DFT results

| Crystal | Symmetry | Functional | Result |
|---|---|---|---|
| Ag2CuAlO4 | P2/m | r²SCAN+U | Cu-site Vzz -0.75 ×10²¹ V/m²; ηQ(Cu) 0.06; magnitude of the Cu quadrupole coupling constant 4.01 MHz; highest-frequency Cu NQR line 2.01 MHz; Al-site Vzz 1.05 ×10²¹ V/m²; ηQ(Al) 0.20 |
| F6RhZn | R-3 | r²SCAN | Zn-site Vzz -0.78 ×10²¹ V/m²; ηQ(Zn) 0.00; magnitude of the Zn quadrupole coupling constant 2.31 MHz; highest-frequency Zn NQR line 0.692 MHz; Rh-site Vzz 23.7 ×10²¹ V/m²; ηQ(Rh) 0.00 |
| F6LiMgTl | P42nm | r²SCAN | Li-site Vzz -0.037 ×10²¹ V/m²; ηQ(Li) 0.28; magnitude of the Li quadrupole coupling constant 0.035 MHz; highest-frequency Li NQR line 0.018 MHz; Tl-site Vzz 11.1 ×10²¹ V/m²; ηQ(Tl) 0.57 |
| AlInN2V4 | P-6m2 | r²SCAN | In-site Vzz -19.4 ×10²¹ V/m²; ηQ(In) 0.12; magnitude of the In quadrupole coupling constant 361 MHz; highest-frequency In NQR line 60.1 MHz; Al-site Vzz -3.89 ×10²¹ V/m²; ηQ(Al) 0.10 |
| Ba2NiSb2 | C2/m | r²SCAN+rVV10 | Ni-site Vzz 1.91 ×10²¹ V/m²; ηQ(Ni) 0.40; magnitude of the Ni quadrupole coupling constant 7.48 MHz; highest-frequency Ni NQR line 3.84 MHz |
| C9H6F3NOS | P21 | r²SCAN+rVV10 | O-site Vzz 17.3 ×10²¹ V/m²; ηQ(O) 0.86; magnitude of the O quadrupole coupling constant 10.7 MHz; highest-frequency O NQR line 2.89 MHz; N-site Vzz -6.94 ×10²¹ V/m²; ηQ(N) 0.08 |
| FeMgO4Ti | P41 | r²SCAN+U | Mg-site Vzz 0.40 ×10²¹ V/m²; ηQ(Mg) 0.25; magnitude of the Mg quadrupole coupling constant 1.92 MHz; highest-frequency Mg NQR line 0.568 MHz; Fe-site Vzz 14.8 ×10²¹ V/m²; ηQ(Fe) 0.20 |
| Cl8Ga2NaTl | R-3 | r²SCAN+rVV10 | Na-site Vzz -0.098 ×10²¹ V/m²; ηQ(Na) 0.00; magnitude of the Na quadrupole coupling constant 0.248 MHz; highest-frequency Na NQR line 0.124 MHz; Tl-site Vzz -2.26 ×10²¹ V/m²; ηQ(Tl) 0.00 |
| AlFeO5P | P21/c | r²SCAN+U | P-site Vzz 1.38 ×10²¹ V/m²; ηQ(P) 0.62 |
| Hf2NSn MAX phase | - | r²SCAN | Hf-site Vzz 6.99 ×10²¹ V/m²; ηQ(Hf) 0.00; magnitude of the Hf quadrupole coupling constant 570 MHz; highest-frequency Hf NQR line 122 MHz; Sn-site Vzz -23.5 ×10²¹ V/m²; ηQ(Sn) 0.00 |
| SrLaAg2 | P4/mmm | r²SCAN | Sr-site Vzz -2.00 ×10²¹ V/m²; ηQ(Sr) 0.00; magnitude of the Sr quadrupole coupling constant 14.8 MHz; highest-frequency Sr NQR line 2.46 MHz; La-site Vzz -0.36 ×10²¹ V/m²; ηQ(La) 0.00 |
| C9H8N2O | P-1 | r²SCAN+rVV10 | O-site Vzz -17.0 ×10²¹ V/m²; ηQ(O) 0.13; magnitude of the O quadrupole coupling constant 10.5 MHz; highest-frequency O NQR line 3.15 MHz |